With r2SCAN meta-GGA, we obtain for Li4BaCa2Si2N6 (C2/m, monoclinic) an energy of formation of -1.10 eV per atom.
Calculations on Zr5Hg4C2N2 (R-3m, rhombohedral) with r2SCAN meta-GGA yield an energy of formation of -0.99 eV per atom.
Calculations on BiIrSe (P213) with r2SCAN+rVV10 yield an energy of formation of -0.33 eV per atom.
With r2SCAN meta-GGA, we obtain for Y2RuAl (Fm-3m, cubic) an energy of formation of -0.37 eV per atom.
With DFT (PBEsol), we obtain for Cs4HfIn4SiP8 (I222, orthorhombic) an energy of formation of -0.44 eV per atom.
With r2SCAN meta-GGA, we obtain for RaYPd4Ge2Si2 (P4/mmm, tetragonal) an energy of formation of -0.77 eV per atom.
Calculations on BaCa(O2)2 (P-1) (no spin) with PBE0 yield an energy of formation of -1.93 eV per atom.
Calculations on PaCo2Si2 (I4/mmm) with r2SCAN meta-GGA yield an energy of formation of -0.72 eV per atom.
Calculations on Sr2Be(SO4)(OH)2F2 (C2) with HSE06 hybrid DFT yield an energy of formation of -2.45 eV per atom.
With r2SCAN meta-GGA, we obtain for Zr15V2W31O128 (R3, rhombohedral) an energy of formation of -2.63 eV per atom.
With r2SCAN meta-GGA, we obtain for L12 Hf3Al an energy of formation of -0.24 eV per atom.
With r2SCAN meta-GGA, we obtain for Ni2Th7O12 (I4/mmm, tetragonal) an energy of formation of -3.57 eV per atom.
With r2SCAN meta-GGA, we obtain for Pt8Cu4Pb (I4/mmm, tetragonal) an energy of formation of -0.03 eV per atom.
With r2SCAN+rVV10, we obtain for K2Zn2Al7P9 (Imm2, orthorhombic) an energy of formation of -0.64 eV per atom.
Calculations on Ca9CdO10 (C2/m, monoclinic) with r2SCAN meta-GGA yield an energy of formation of -3.03 eV per atom.
With r2SCAN+U, we obtain for CaLa3Al6Th2O18 (P321, trigonal) an energy of formation of -3.62 eV per atom.
With r2SCAN meta-GGA, we obtain for Cu2CdO4 (P2/c, monoclinic) an energy of formation of -0.77 eV per atom.
Calculations on MgTiPt2 (Pmmn) with r2SCAN meta-GGA yield an energy of formation of -0.94 eV per atom.
Calculations on BiAlTeO6 (P-31c, trigonal) with r2SCAN meta-GGA yield an energy of formation of -1.83 eV per atom.
Calculations on BaCoO2 (Cmmm, orthorhombic) with r2SCAN+U yield an energy of formation of -2.00 eV per atom.
Calculations on ZrIr (Cmcm, orthorhombic) with r2SCAN meta-GGA yield an energy of formation of -0.94 eV per atom.
Calculations on arsenopyrite-type CoSb2 with r2SCAN meta-GGA yield an energy of formation of -0.08 eV per atom. In the lab, it shows a formation enthalpy of -13 kcal/mol (single crystal, 298 K).
Calculations on TiCdAl2As4 (I-4, tetragonal) with r2SCAN meta-GGA yield an energy of formation of -0.47 eV per atom.
Calculations on LaAl3C3 (R3m, rhombohedral) with r2SCAN meta-GGA yield an energy of formation of -0.25 eV per atom.